Calculated properties

| Crystal | Case | Method | Remark | EB of occupied level 14 (numbered from the HOMO, degenerate levels grouped) [eV] | EB of occupied level 15 (numbered from the HOMO, degenerate levels grouped) [eV] | EB of occupied level 16 (numbered from the HOMO, degenerate levels grouped) [eV] | EB of occupied level 17 (numbered from the HOMO, degenerate levels grouped) [eV] | EB of occupied level 18 (numbered from the HOMO, degenerate levels grouped) [eV] | EB of occupied level 19 (numbered from the HOMO, degenerate levels grouped) [eV] |
|---|---|---|---|---|---|---|---|---|---|
| gaseous AlMe2(NiPr2) | name: (diisopropylamido)dimethylaluminium | G0W0@ωB97X-D3(BJ)//ωB97X-D3(BJ) | not checked against measurements | 16.4 | 18.1 | 19.7 | 21.7 | 22.2 | 22.9 |